{"formula": "copper self-diffusion along the Σ9 (221) symmetric grain boundary ([1-10] tilt axis) in fcc copper", "xc": "RPBE", "remark": "the same calculation in r2SCAN missed its lab check", "activation energy including any defect formation (along [1-10]) [eV]": 0.78, "activation energy including any defect formation (along [11-4]) [eV]": 0.78, "activation energy in the easiest direction minus the bulk's [eV]": -0.91}
{"formula": "O diffusion along the Σ13 (510)[001] symmetric tilt grain boundary in bcc Mo", "xc": "PBEsol", "remark": "the same calculation in r2SCAN missed its lab check", "activation energy including any defect formation (along [001]) [eV]": 0.60, "activation energy including any defect formation (along [1-50]) [eV]": 2.41}
{"formula": "Rh self-diffusion along the Σ3 (112)[1-10] symmetric tilt grain boundary in fcc Rh", "xc": "RPBE", "remark": "the same calculation in r2SCAN missed its lab check", "activation energy including any defect formation (along [1-10]) [eV]": 2.26, "activation energy including any defect formation (along [11-1]) [eV]": 2.06, "activation energy in the easiest direction minus the bulk's [eV]": -1.38}
{"formula": "Ni diffusion along the Σ5(310)[001] STGB in fcc Ag", "xc": "RPBE", "remark": "the same calculation in r2SCAN missed its lab check", "activation energy including any defect formation (along [001]) [eV]": 0.60, "activation energy including any defect formation (along [1-30]) [eV]": 0.90, "activation energy in the easiest direction minus the bulk's [eV]": -0.86, "activation energy in the easiest direction minus the bulk's, plus the segregation energy [eV]": -1.11}
{"formula": "grain boundary self-diffusion along the (11-23)[1-100] symmetric tilt boundary in hcp Ru", "xc": "RPBE", "remark": "the same calculation in r2SCAN missed its lab check", "activation energy including any defect formation (along [1-100]) [eV]": 2.26, "activation energy including any defect formation (along [11-2-2]) [eV]": 2.26, "activation energy in the easiest direction minus the bulk's [eV]": -2.65}
{"formula": "Si diffusion along the Σ9 (221)[1-10] symmetric tilt grain boundary in fcc Al", "xc": "PBEsol", "remark": "the same calculation in r2SCAN missed its lab check", "activation energy including any defect formation (along [1-10]) [eV]": 0.68, "activation energy including any defect formation (along [11-4]) [eV]": 1.03, "activation energy in the easiest direction minus the bulk's [eV]": -0.60, "activation energy in the easiest direction minus the bulk's, plus the segregation energy [eV]": -0.80}
{"formula": "Ir self-diffusion in bulk fcc Ir", "xc": "r2SCAN", "remark": "this method missed its lab check", "activation energy including any defect formation [eV]": 4.33}
{"formula": "W self-diffusion along the Σ11 (113)[1-10] symmetric tilt grain boundary in bcc W", "xc": "r2SCAN", "remark": "this method missed its lab check", "activation energy including any defect formation (along [1-10]) [eV]": 2.64, "activation energy including any defect formation (along [33-2]) [eV]": 3.13, "activation energy in the easiest direction minus the bulk's [eV]": -2.85}
{"formula": "Al diffusion along the coincidence interface of Cu(111) with C-terminated 3C-SiC(-1-1-1)", "case": "13:9 supercell match, relative rotation 13.9°, with the strain (-1.4% and -1.4%) applied to SiC", "xc": "RPBE", "remark": "the same calculation in r2SCAN missed its lab check; an idealized interface", "activation energy including any defect formation (along [-101]) [eV]": 0.87, "activation energy including any defect formation (along [1-21]) [eV]": 0.87, "activation energy in the easiest direction minus the bulk's [eV]": -0.76, "activation energy in the easiest direction minus the bulk's, plus the segregation energy [eV]": -1.03}
{"formula": "Ag diffusion along the Σ9 (221)[1-10] symmetric tilt grain boundary in fcc Au", "xc": "r2SCAN", "remark": "this method missed its lab check", "activation energy including any defect formation (along [1-10]) [eV]": 0.82, "activation energy including any defect formation (along [11-4]) [eV]": 0.92}
{"formula": "Rh self-diffusion along the coincidence interface of Rh(111) with TiN(001)", "case": "16:11 supercell match, relative rotation 4.3°, with the strain (2.4% and -0.8%) applied to TiN", "xc": "PBEsol", "remark": "the same calculation in r2SCAN missed its lab check; an idealized interface", "activation energy including any defect formation (along [-101]) [eV]": 2.25, "activation energy including any defect formation (along [1-21]) [eV]": 2.25, "activation energy in the easiest direction minus the bulk's [eV]": -1.83}